Computed values

We ran r2SCAN shifted to the HSE06 gap on NaMgGaF6 (P-31c) and found that its n(0) is 1.38, its electronic contribution to the dielectric constant is 1.89, its refractive index at 589 nm is 1.38, its birefringence Δn at long wavelengths is 0.015, its birefringence at 589 nm is 0.015 and its V-number is 110.

We ran r2SCAN+U+rVV10 shifted to the HSE06 gap on monoclinic TlCuVCl5 (C2/c) and found that its n(0) is 2.28, its electronic contribution to the dielectric constant is 5.18, its refractive index at 589 nm is 2.20, its birefringence Δn at long wavelengths is 0.361, its birefringence at 589 nm is 0.467 and its photon energy at which the direct absorption coefficient reaches 1 μm⁻¹ is 1.79 eV.

We ran r2SCAN+U+rVV10 shifted to the HSE06 gap on rhombohedral CsMn2PuBr8 (R-3) and found that its n(0) is 1.78, its electronic contribution to the dielectric constant is 3.15, its refractive index at 589 nm is 1.81, its birefringence Δn at long wavelengths is 0.018, its birefringence at 589 nm is 0.021 and its V-number is 36.

We ran r2SCAN+U shifted to the HSE06 gap on monoclinic Cu3TiO4 (P2/m) and found that its n(0) is 2.55, its electronic contribution to the dielectric constant is 6.52, its refractive index at 589 nm is 2.97, its birefringence Δn at long wavelengths is 0.259, its birefringence at 589 nm is 0.455 and its photon energy at which the direct absorption coefficient reaches 1 μm⁻¹ is 2.16 eV.

We ran r2SCAN shifted to the HSE06 gap on orthorhombic KCuPO4 (Cmce) and found that its n(0) is 1.66, its electronic contribution to the dielectric constant is 2.75, its refractive index at 589 nm is 1.70, its birefringence Δn at long wavelengths is 0.092, its birefringence at 589 nm is 0.121 and its V-number is 23.

We ran r2SCAN shifted to the HSE06 gap on Li4ZrRuO6 (C2) and found that its n(0) is 2.11, its electronic contribution to the dielectric constant is 4.46, its refractive index at 589 nm is 2.32, its birefringence Δn at long wavelengths is 0.168, its birefringence at 589 nm is 0.493 and its photon energy at which the direct absorption coefficient reaches 1 μm⁻¹ is 1.95 eV.

When trigonal Y3Ga5ZrO14 (P321) is calculated with r2SCAN shifted to the HSE06 gap, the n(0) is 1.89, the electronic contribution to the dielectric constant is 3.57, the refractive index at 589 nm is 1.92, the birefringence Δn at long wavelengths is 0.050, the birefringence at 589 nm is 0.053 and the V-number is 46.

We ran r2SCAN shifted to the HSE06 gap on Li2Zr2Ir2SnGe (P-4m2) and found that its n(0) is 3.85, its electronic contribution to the dielectric constant is 14.8, its refractive index at 589 nm is 4.54, its birefringence Δn at long wavelengths is 0.013, its birefringence at 589 nm is 0.043 and its photon energy at which the direct absorption coefficient reaches 1 μm⁻¹ is 2.54 eV.

We ran r2SCAN+rVV10 shifted to the HSE06 gap on monoclinic CsHICl (Pm) and found that its n(0) is 1.67, its electronic contribution to the dielectric constant is 2.80, its refractive index at 589 nm is 1.71, its birefringence Δn at long wavelengths is 0.215, its birefringence at 589 nm is 0.240 and its V-number is 29.

We ran r2SCAN+U shifted to the HSE06 gap on monoclinic Li3W(PO4)2 (C2/m) and found that its n(0) is 1.81, its electronic contribution to the dielectric constant is 3.28, its refractive index at 589 nm is 1.84, its birefringence Δn at long wavelengths is 0.024, its birefringence at 589 nm is 0.028 and its V-number is 41.

We ran r2SCAN shifted to the HSE06 gap on tetragonal Cs3Cd2F7 (I4/mmm) and found that its n(0) is 1.55, its electronic contribution to the dielectric constant is 2.39, its refractive index at 589 nm is 1.56, its birefringence Δn at long wavelengths is 0.003, its birefringence at 589 nm is 0.003 and its V-number is 74.

We ran r2SCAN+U shifted to the HSE06 gap on orthorhombic Rb2Cr2O(AsO4)2 (Pnma) and found that its n(0) is 1.75, its electronic contribution to the dielectric constant is 3.08, its refractive index at 589 nm is 1.78, its birefringence Δn at long wavelengths is 0.031, its birefringence at 589 nm is 0.036 and its V-number is 40.

When orthorhombic Y2CrS4 (Pca2_1) is calculated with r2SCAN shifted to the HSE06 gap, the n(0) is 2.71, the electronic contribution to the dielectric constant is 7.34, the refractive index at 589 nm is 3.00, the birefringence Δn at long wavelengths is 0.295, the birefringence at 589 nm is 1.169 and the photon energy at which the direct absorption coefficient reaches 1 μm⁻¹ is 1.61 eV.

When Na3La2NpTe6 (C2/m) is calculated with r2SCAN+rVV10 shifted to the HSE06 gap, the n(0) is 2.58, the electronic contribution to the dielectric constant is 6.65, the refractive index at 589 nm is 3.04, the birefringence Δn at long wavelengths is 0.198, the birefringence at 589 nm is 0.492 and the photon energy at which the direct absorption coefficient reaches 1 μm⁻¹ is 2.06 eV.

We ran r2SCAN+rVV10 shifted to the HSE06 gap on tetragonal CuIn3P2Te2 (P-4m2) and found that its n(0) is 3.17, its electronic contribution to the dielectric constant is 10.0, its refractive index at 589 nm is 3.55, its birefringence Δn at long wavelengths is 0.102, its birefringence at 589 nm is 0.280 and its photon energy at which the direct absorption coefficient reaches 1 μm⁻¹ is 0.85 eV.

When cubic PbPo (Fm-3m) is calculated with r2SCAN+rVV10 shifted to the HSE06 gap, the n(0) is 5.72, the electronic contribution to the dielectric constant is 32.7, the refractive index at 589 nm is 3.94, the photon energy at which the direct absorption coefficient reaches 1 μm⁻¹ is 0.89 eV, the computed absorption threshold measured from the band-gap energy is 0.25 eV and the photon energy at which the direct absorption coefficient reaches 10 μm⁻¹ is 1.27 eV.

We ran r2SCAN shifted to the HSE06 gap on CdTiTeO6 (P-31c) and found that its n(0) is 2.04, its electronic contribution to the dielectric constant is 4.17, its refractive index at 589 nm is 2.10, its birefringence Δn at long wavelengths is 0.135, its birefringence at 589 nm is 0.148 and its V-number is 27.

When trigonal BaIrTeO6 (P312) is calculated with r2SCAN shifted to the HSE06 gap, the n(0) is 2.08, the electronic contribution to the dielectric constant is 4.32, the refractive index at 589 nm is 2.18, the birefringence Δn at long wavelengths is 0.243, the birefringence at 589 nm is 0.405 and the photon energy at which the direct absorption coefficient reaches 1 μm⁻¹ is 1.86 eV.

We ran r2SCAN shifted to the HSE06 gap on monoclinic CdPuF5 (C2/c) and found that its n(0) is 1.50, its electronic contribution to the dielectric constant is 2.26, its refractive index at 589 nm is 1.52, its birefringence Δn at long wavelengths is 0.024, its birefringence at 589 nm is 0.025 and its V-number is 47.

When PbGeF6 (R-3) is calculated with r2SCAN shifted to the HSE06 gap, the n(0) is 1.57, the electronic contribution to the dielectric constant is 2.46, the refractive index at 589 nm is 1.59, the birefringence Δn at long wavelengths is 0.000, the birefringence at 589 nm is 0.000 and the V-number is 52.

When triclinic C17H10FN3O2 (P-1) is calculated with r2SCAN+rVV10 shifted to the HSE06 gap, the n(0) is 1.94, the electronic contribution to the dielectric constant is 3.74, the refractive index at 589 nm is 2.05, the birefringence Δn at long wavelengths is 0.743, the birefringence at 589 nm is 0.932 and the V-number is 8.4.

When monoclinic Y2W2O9 (P2_1/c) is calculated with r2SCAN shifted to the HSE06 gap, the n(0) is 2.16, the electronic contribution to the dielectric constant is 4.67, the refractive index at 589 nm is 2.22, the birefringence Δn at long wavelengths is 0.103, the birefringence at 589 nm is 0.120 and the V-number is 28.

We ran r2SCAN+rVV10 shifted to the HSE06 gap on C26H36Cd2N2Se6 (P-1) and found that its n(0) is 1.89, its electronic contribution to the dielectric constant is 3.58, its refractive index at 589 nm is 1.97, its birefringence Δn at long wavelengths is 0.220, its birefringence at 589 nm is 0.265 and its V-number is 14.

We ran r2SCAN+rVV10 shifted to the HSE06 gap on rhombohedral RbNaLiSb (R3m) and found that its n(0) is 2.57, its electronic contribution to the dielectric constant is 6.62, its refractive index at 589 nm is 3.18, its birefringence Δn at long wavelengths is 0.039, its birefringence at 589 nm is 0.397 and its photon energy at which the direct absorption coefficient reaches 1 μm⁻¹ is 0.76 eV.

We ran r2SCAN+U+rVV10 shifted to the HSE06 gap on monoclinic PbMn5Cl12 (C2/m) and found that its n(0) is 1.86, its electronic contribution to the dielectric constant is 3.48, its refractive index at 589 nm is 1.90, its birefringence Δn at long wavelengths is 0.062, its birefringence at 589 nm is 0.067 and its V-number is 34.

We ran r2SCAN shifted to the HSE06 gap on monoclinic Bi3AlSb2O11 (Pc) and found that its n(0) is 2.19, its electronic contribution to the dielectric constant is 4.79, its refractive index at 589 nm is 2.25, its birefringence Δn at long wavelengths is 0.008, its birefringence at 589 nm is 0.010 and its V-number is 28.

When monoclinic KCN4HO5 (Cc) is calculated with r2SCAN shifted to the HSE06 gap, the n(0) is 1.70, the electronic contribution to the dielectric constant is 2.89, the refractive index at 589 nm is 1.74, the birefringence Δn at long wavelengths is 0.274, the birefringence at 589 nm is 0.291 and the V-number is 23.

We ran r2SCAN+rVV10 shifted to the HSE06 gap on C8H9NO4S (P-1) and found that its n(0) is 1.73, its electronic contribution to the dielectric constant is 3.01, its refractive index at 589 nm is 1.78, its birefringence Δn at long wavelengths is 0.357, its birefringence at 589 nm is 0.403 and its V-number is 20.

We ran r2SCAN shifted to the HSE06 gap on VO(PO4) (C2/c) and found that its n(0) is 2.50, its electronic contribution to the dielectric constant is 6.23, its refractive index at 589 nm is 2.86, its birefringence Δn at long wavelengths is 0.554, its birefringence at 589 nm is 0.742 and its photon energy at which the direct absorption coefficient reaches 1 μm⁻¹ is 2.65 eV.

We ran r2SCAN+rVV10 shifted to the HSE06 gap on rhombohedral Tl2HgNpBr6 (R3) and found that its n(0) is 2.00, its electronic contribution to the dielectric constant is 3.98, its refractive index at 589 nm is 2.11, its birefringence Δn at long wavelengths is 0.079, its birefringence at 589 nm is 0.113 and its photon energy at which the direct absorption coefficient reaches 1 μm⁻¹ is 2.35 eV.

We ran r2SCAN+rVV10 shifted to the HSE06 gap on monoclinic C14H16N2NiO6 (P2_1/c) and found that its n(0) is 1.74, its electronic contribution to the dielectric constant is 3.02, its refractive index at 589 nm is 1.77, its birefringence Δn at long wavelengths is 0.236, its birefringence at 589 nm is 0.257 and its V-number is 34.

When orthorhombic SrHo2CuO5 (Pnma) is calculated with r2SCAN shifted to the HSE06 gap, the n(0) is 1.97, the electronic contribution to the dielectric constant is 3.86, the refractive index at 589 nm is 2.01, the birefringence Δn at long wavelengths is 0.088, the birefringence at 589 nm is 0.112 and the V-number is 28.